{"compound": "Hf5CuPb3", "space_group": "P63/mcm", "system": "Pb-site Sb (Sb_Pb), 1 out of 12", "method": "PET-MAD-S 1.6 (machine-learned potential)", "substitution energy [eV]": -1.16}
{"compound": "Pt3In2", "space_group": "P63/mmc", "system": "Rh substituting for Pt, 1 in 24", "method": "HSE06", "remark": "doubtful", "substitution energy [eV]": 0.51}
{"compound": "CaRh2Si2", "space_group": "I4/mmm", "system": "Si-site Ga (Ga_Si), 1 out of 10", "method": "optB86b-vdW", "remark": "doubtful: it includes the strain energy of another functional's geometry", "substitution energy [eV]": 0.57}
{"compound": "UReB3", "space_group": "P63/mmc", "system": "U-site La (La_U), 1 out of 6", "method": "PET-OMat-S (machine-learned potential)", "substitution energy [eV]": 1.66}
{"compound": "beta-ZrSi", "system": "Si-site Sn (Sn_Si), 1 out of 12", "method": "LDA", "remark": "doubtful: it includes the strain energy of another functional's geometry", "substitution energy [eV]": 1.57}
{"compound": "Y2Sc2CSb2", "space_group": "I4/mmm", "system": "Sb-site Bi (Bi_Sb), 1 out of 10", "method": "PBEsol", "substitution energy [eV]": 0.57}
{"compound": "Sc3RuAl3Sn2", "space_group": "P-62m", "system": "Sc-site W (W_Sc), 1 out of 9", "method": "PET-MAD-S 1.6 (machine-learned potential)", "substitution energy [eV]": 3.40}
{"compound": "Ge5Si7", "space_group": "P2", "system": "Ge-site Al (Al_Ge) (site 1 of 3), 1 out of 10", "method": "PBEsol", "substitution energy [eV]": 0.70}